orthorhombic Co3PdFe (Cmcm) by HSE => N(E) within ~0.4 eV of EF 0.345 states/eV per atom, degree of spin polarisation around EF -39.28 %, maximum local spin moment 3.389 μB
A15 Mo3Ge, substitutional zirconium on the molybdenum site, sublattice concentration 1/24 by HSE => N(E) within ~0.4 eV of EF 0.394 states/eV per atom
SrAu2Ag2 (I4/mmm), Cu substituting for Ag, 1 in 10 by rev-vdW-DF2 => N(E) within ~0.4 eV of EF 0.343 states/eV per atom
cubic NbO (Pm-3m), substitutional sulfur on the oxygen site, sublattice concentration 1/12 by r²SCAN => N(E) within ~0.4 eV of EF 0.382 states/eV per atom
triclinic CaAu2In2 (P-1) by r2SCAN-L => N(E) within ~0.4 eV of EF 0.320 states/eV per atom
tetragonal Pt2AuCu9 (P4/mmm), neutral platinum-on-copper antisite defect (site 4 of 4), cell size N_atoms = 48 by r²SCAN => N(E) within ~0.4 eV of EF 0.340 states/eV per atom
monoclinic Sr2Ca2SiGe3N4 (Pm) by GGA-PBEsol => N(E) within ~0.4 eV of EF 0.189 states/eV per atom
ScZrZn2 (Fm-3m) by HSE12s => N(E) within ~0.4 eV of EF 0.620 states/eV per atom
hexagonal MgZr6Sn (P-6m2), substitutional indium on the tin site, sublattice concentration 1/6 by HSE => N(E) within ~0.4 eV of EF 0.682 states/eV per atom
monoclinic NbW4S8Se2 (Cm), neutral missing sulfur atom (site 1 of 8), cell size N_atoms = 30 by GFN1-xTB (tight binding) => N(E) within ~0.4 eV of EF 0.431 states/eV per atom
monoclinic Pt3CuAl8 (C2/m) by HSE => N(E) within ~0.4 eV of EF 0.315 states/eV per atom
CaPt2AlGe (P4/nmm) by mBEEF => N(E) within ~0.4 eV of EF 0.516 states/eV per atom